Calculations on CH2NH2_ad → CHNH2_ad + H_ad on the (010) facet of ScSi terminated by both Sc and Si (axis lengths c < a < b) with harmonic transition-state theory on r2SCAN+rVV10//rev-vdW-DF2 (remark: the same calculation in rev-vdW-DF2 missed its lab check on barriers) yield a log10 k_fwd (s⁻¹) at 200 °C of -3.8, a log10 k_fwd (s⁻¹) at 300 °C of -0.9, a log10 k_fwd (s⁻¹) at 400 °C of 1.2 and a log10 of the reverse rate coefficient in s⁻¹ per surface site at 300 °C, for unit coverages of the reacting species of 5.0.

Calculations on a vacancy of Zr in HfZrO4 (Pc) (polar orthorhombic phase, Hf and Zr in alternate (001) planes, charge -3, spin 1/2, about C1 symmetry, nucleus: Zr with 7 O at 2.01 to 2.28 Å, 2.13 Å from the atom with the most spin) with DD-PBE0 on HSE06 geometries (remark: this charge is never the stable one; the isotropic part is numerically unsure by about 3 MHz; the isotropic part lacks core polarization) yield an a_iso(⁹¹Zr) of 10.6 MHz.

Calculations on EtCpH* on Mo(110) (EtCpH: 1-ethylcyclopentadiene) with optB88-vdW//rev-vdW-DF2 (remark: the same calculation in rev-vdW-DF2 missed its lab check) yield an E_ads (negative if bound) of -2.47 eV and a formation energy (reference species: CH4(g), H2(g)) of 4.61 eV.

Calculations on the gas-phase ion-pair formation e⁻ + Rh(CO)(NO) → Rh(CO)⁺ + NO⁻ + e⁻ with ωB97M-V//ωB97X-D3(BJ) (remark: not checked against measurements; unsure, as CCSD(T) disagrees) yield an Eth (thermochemical, 0 K) of 9.33 eV.

With r2SCAN with semicore states, we obtain for an O atom (bonded to 3 In and 1 Zn at 1.98 to 2.22 Å) in amorphous In-Ga-Zn-O (In:Ga:Zn = 2:3:1) (pristine, quenched model 2) (remark: such values missed their lab check; a learned potential made the glass) a ¹⁷O quadrupole coupling C_Q (eQV_zz/h) of 1.42 MHz.

Calculations on intact adsorbed Si2Cl6 on bare (111)-oriented rhodium surface (coverage 1.01 × 10¹⁴ cm⁻²) with r2SCAN on r2SCAN+rVV10 geometries (remark: at best metastable, as a reacted form is lower) yield a work function after adsorption of 4.51 eV.

Calculations on the Sn monovacancy in free-standing puckered SnS monolayer with HSE (remark: such sites, shapes and spins missed their lab check) yield a total spin magnetization for charge state +2 of 0.0 Bohr magnetons, a total spin magnetization for charge state +1 of 1 Bohr magnetons, a total spin magnetization for charge state 0 of 0.0 Bohr magnetons, a total spin magnetization for charge state -1 of 1 Bohr magnetons and a total spin magnetization for charge state -2 of 0.0 Bohr magnetons.

With r2SCAN on HSE06 geometries, we obtain for the As-vacancy pair (AsN–VN) in alpha-gallium(III) nitride (spin-1/2 center with charge 0, near-Cs symmetry) a total spin population on the As atoms of 0.00 electrons, a total spin population on the Ga atoms of 0.62 electrons and a total spin population on the N atoms of 0.38 electrons.

With HSE, we obtain for substitutional Ni (NiSi) in c-silicon (charge -2, spin 1, about C3v symmetry, nucleus: Si with 1 Ni at 2.26 Å and 3 Si at 2.35 to 2.37 Å, 2.26 Å from the atom with the most spin, mean of 3 alike) (remark: the isotropic part lacks core polarization) a ²⁹Si A-tensor principal component of least magnitude of -63.0 MHz, a median-magnitude eigenvalue of A(²⁹Si) of -63.8 MHz and a silicon-29 hyperfine interaction along the principal axis of strongest coupling of -78.8 MHz.

Calculations on As at the Sb position (AsSb) in zinc blende aluminum antimonide (zero net charge) with PBEsol (partly with r2SCAN force constants) + T-matrix and Boltzmann transport (remark: the same calculation in r2SCAN missed its lab check) yield a 300 K lattice thermal conductivity at a defect density of 1E17 cm-3 of 40.7 W m⁻¹ K⁻¹, a κ_lat(300 K) at a defect concentration of 1×10¹⁸ cm⁻³ of 40.6 W m⁻¹ K⁻¹, a lattice heat conductivity for 1 × 10¹⁹ defects per cubic centimeter at 300 K of 39.0 W m⁻¹ K⁻¹, a κph (T = 300 K, N_def = 1 × 10²⁰ cm⁻³) of 31.0 W m⁻¹ K⁻¹ and a κL at 300 K with 1 × 10²¹ defects/cm³ of 15.9 W m⁻¹ K⁻¹.

With HSE, we obtain for As at the Al position (AsAl) in α-aluminum oxide (net charge +2 e) a smallest eigenvalue of the on-site force-constant matrix of As of 38.8 eV/Å², an As self-force constant in the principal direction of intermediate stiffness of 42.0 eV/Å² and a largest eigenvalue of the on-site force-constant matrix of As of 42.0 eV/Å².

Calculations on gaseous Ru(nacnac)3 (nacnac: N,N'-dimethyl-2,4-pentanediiminato) with PBE0-D3(BJ) yield a permanent dipole moment of 0.79 D, an E_HOMO of -4.34 eV, a computed HOMO-LUMO energy gap of 2.79 eV, a ZPVE of 1540.3 kJ mol⁻¹, a standard entropy S° at 298 K of 814 J/(mol K) and a harmonic frequency of the strongest IR band of 1558 cm⁻¹.

Calculations on non-polar orthorhombic (Pbcn) Hf0.5Zr0.5O2 with Ge on 3.12% of the cation sites and uncompensated vacancies on 1.56% of the O sites (stress-free, one quasi-random Zr16Hf15GeO63 cell) with r2SCAN+rVV10 (remark: not checked against measurements) yield an energy relative to the polar orthorhombic Pca2_1 phase of 97.3 meV per formula unit.

Calculations on La interstitial migration in zinc blende gallium(III) arsenide (F-43m) (path: the lowest for long-range travel, charge +3) with GGA-PBEsol (remark: the same calculation in r2SCAN missed its lab check) yield a migration volume ΔVm = ∂Em/∂P of 4.1 Å^3, a lowest slope of migration energy vs. tensile biaxial strain in the (001) plane among hop orientations of -45 meV/%, a dE_m/dε for in-plane biaxial strain, (001) plane (ε > 0 in tension, max. over orientations) of 33 meV/%, a lower limit over orientations of the slope of hopping barrier versus tensile strain, uniaxial loading along [110] of -29 meV/% and a largest (most positive) strain coefficient of the migration energy among orientations, under uniaxial tension along [110] of 61 meV/%.

With ωB97M-V/C-PCM//B3LYP-D4, we obtain for the aqueous reaction H2O + Ge(GeH3)3(SiH2OH) → SiH2(OH)2 + GeH(GeH3)3 (undissociated molecules at 1 mol/L in pure water, no explicit solvent) (remark: checked against only a few measurements) a reaction Gibbs energy ΔrG at 25 °C of -93.9 kJ mol⁻¹.

Calculations on the γ-line for a rigid shift of 1/2[1-10] on the (111) plane of aluminum arsenide (F-43m) (shuffle-type slip, both in-plane axes elongated by 2%) with r²SCAN (remark: not checked against measurements) yield a γus (normal relaxation only) of 1315 mJ/m², a fraction of the full slip at which the generalized stacking fault energy peaks, relaxed only along the normal of 0.5 and an ideal shear strength (atoms relaxed only normal to the slip plane) of 10.75 GPa.

With rev-vdW-DF2, we obtain for the reaction Co(CO)* → Co* + CO* on Co/Si-terminated CoSi(100) precovered with 13.7 Si per nm² (cell cross-section 1.17 nm^2) (remark: this method puts whole depositions too far uphill; an adsorbed state may be short-lived) a reaction energy with each species adsorbed separately of 1.21 eV.

Calculations on adsorbed Ni cluster of size n = 6 on Al(111) (lowest in energy among the flat-lying isomers) with r2SCAN+rVV10 yield a min. d(Ni–Ni), intracluster of 2.32 Å, a d_min(Al_surf) of 2.22 Å, a sum of the Hirshfeld spin moments of the cluster atoms of 0.0 Bohr magnetons and an E_adh, frozen free-cluster reference (positive = bound) of 14.45 eV.

With r2SCAN ΔSCF on r2SCAN+rVV10 geometries, we obtain for a Ru atom (bonded to 8 C) of intact adsorbed RuCpEt(CO)2 on bare (0001)-oriented ruthenium surface (coverage 0.99 × 10¹⁴ cm⁻²) (remark: its lab check passed, but had no case like this; at best metastable, as a reacted form is lower; less sure for a transition metal in a compound) a BE(Ru 3d5/2) relative to the Fermi edge with single-line experimental calibration of 280.62 eV, a binding energy offset of the ruthenium 3d5/2 photoemission peak from the substrate's own peak of 0.63 eV, an initial-state term of ΔEB(Ru 3d5/2) relative to the substrate line of 0.30 eV and a Ru 3d5/2 final-state shift vs. the substrate line of 0.33 eV.

With ωB97M-V//ωB97X-D3(BJ), we obtain for gas-phase cleavage of GeO(OH)⁺ into GeO and OH with charge retention on OH (remark: not checked against measurements) a ΔE of dissociation at 0 K of 5.18 eV.

Calculations on an In atom (neighbours O at 2.12, 2.12, 2.13, 2.17, 2.39 and 2.47 Å; nearest metal Ga at 3.19 Å; 4.44 Å from the defect) at an O vacancy (charge +1; the missing O was bonded to 3 Ga; nearest metals Ga at 1.6 Å, Ga at 1.9 Å, Ga at 2.2 Å, In at 3.2 Å and Ga at 3.7 Å) in amorphous ternary oxide containing indium and gallium in a mole ratio of 1 to 2 with r²SCAN (remark: not checked against measurements; a learned potential made the glass; this method's Ga and In couplings were 30 to 70% too small in two measured radicals; the isotropic part lacks core polarization; this form is never the stable one in HSE06) yield an A_iso(¹¹⁵In) of 168 MHz, a smallest-magnitude eigenvalue of the In-115 hyperfine matrix of 164 MHz, a ¹¹⁵In A-tensor principal value (middle by absolute value) of 165 MHz and a principal value of A(¹¹⁵In) with the largest magnitude of 176 MHz.

With scalar-relativistic r2SCAN, we obtain for an isolated neutral P–Sb atom pair (lowest state identified, spin-unrestricted SCF) an expectation value of the total spin-squared operator S² at r = 1.3 Å of 0.00, an expectation value of the total spin-squared operator S² at r = 1.4 Å of 0.00, an expectation value of the total spin-squared operator S² at r = 1.5 Å of 0.00, an expectation value of the total spin-squared operator S² at r = 1.6 Å of 0.00, an expectation value of the total spin-squared operator S² at r = 1.8 Å of 0.00 and an expectation value of the total spin-squared operator S² at r = 2 Å of 0.00.

With r2SCAN on r2SCAN+rVV10 geometries, we obtain for one CH4 molecule in BPSG with an atomic ratio B:P:Si = 3:2:14 (modeled as Si28B6P4O75) (most favorable site in one cell, center to nearest glass atom 2.97 Å before insertion, shortest contact after insertion 2.52 Å for H–O) (remark: not checked against measurements; the glass is a bond-switching model) a solution energy E_sol (gas-phase reference, negative = bound) of 0.00 eV.

With ωB97M-V//ωB97X-D3(BJ), we obtain for the gas-phase dissociative ionization e⁻ + InMe2(NEt2) → InMe(NEt2) + CH3⁺ + 2 e⁻ (remark: not checked against measurements) an Eth (thermochemical, 0 K) of 12.49 eV.

With ωB97M-V//r2SCAN+rVV10, we obtain for the reaction O-H* + HfCpCl3 → O-Hf(C5H5)Cl2* + HCl (HfCpCl3 = trichloro(cyclopentadienyl)hafnium) on amorphous TiO2 with 4.1 OH per nm² (1.46 nm² cell) (remark: r2SCAN+rVV10 missed its lab check on barriers; one patch of a glass that a learned potential made) an activation barrier from the adsorbed state of 0.79 eV and an apparent barrier (transition state vs. separated reactants) of -1.15 eV.

Calculations on the aqueous cleavage of the Si-O bond of Si(OH)3-OSiH3 (a cluster model of SiO2) by NH2O⁻ (3 further explicit waters, etchant at 1 mol/L, associative path) with ωB97M-V/SMD//B3LYP-D4 (remark: this method missed its lab check) yield an electronic energy of the reactant complex relative to the isolated reactants of -97.6 kJ mol⁻¹, an electronic energy of the first transition state (Si-O bond formation) relative to the separated reactants of -63.9 kJ mol⁻¹, an electronic energy of INT (adduct) relative to infinitely separated reactants of -84.7 kJ mol⁻¹, a ΔE_elec of the Si–O bond-breaking transition state TS2 vs. separated reactants of -45.1 kJ mol⁻¹ and an electronic energy of the product complex relative to the isolated reactants of -81.8 kJ mol⁻¹.

With rev-vdW-DF2, we obtain for CCN(a) → C2(a) + N(a) on the (110) face of CsCl-prototype RuSi terminated by both Ru and Si (remark: not checked against measurements) a reaction energy with each species adsorbed separately of 0.51 eV.

Calculations on He in an interstitial position (He_i) in hcp cobalt (in the lowest-energy configuration along its migration path) with RPBE yield a solute local moment of 0.0 Bohr magnetons and a change in total magnetic moment due to the defect of -0.1 Bohr magnetons.

With r2SCAN on r2SCAN+rVV10 geometries, we obtain for one CH4 molecule in regular-density glassy SiO2 (structure created by bond switching) (remark: not checked against measurements; the glass is a bond-switching model) a median permeation activation energy EP (5 cells, maximum along the most favorable pathway through the glass, measured from the free gas) of 1.61 eV and a median diffusion barrier over 5 cells (highest point on the lowest-barrier path through the glass, relative to the lowest-energy site) of 1.65 eV.

With CCSD(T)//PBE0-D3(BJ), we obtain for the gas-phase reaction Hf(NEt2)(OMe)3 → Hf(NHEt)(OMe)3 + C2H4 (remark: not checked against measurements) an enthalpy of activation, ΔH‡, at T = 298 K for one step of 273.5 kJ mol⁻¹.

Calculations on Y at the Zr position (YZr) in zircon (ZrSiO4) with HSE yield a nearest-neighbor Y-O distance (charge state +1) of 2.14 Å, an off-center distance of the Y dopant, charge state +1 of 0.21 Å, a nearest-neighbor Y-O distance (charge state -1) of 2.23 Å and an off-center distance of the Y dopant, charge state -1 of 0.00 Å.

With ωB97M-V/C-PCM//B3LYP-D4, we obtain for the aqueous cleavage of the Si-N bond of Si(OSi(OH)3)(OH)2-NHSiH3 (a cluster model of nitride with silica on it) by F⁻ (3 added explicit waters, c(etchant) = 1 mol/L, along the associative path) (remark: this method missed its lab check; the change with temperature is unreliable; ωB97M-V's Si-N barriers are far below those from measured etch rates) a log10 of the pseudo-first-order Eyring rate constant per bond in s⁻¹ at 80 °C and 1 mol/L etchant of 3.3.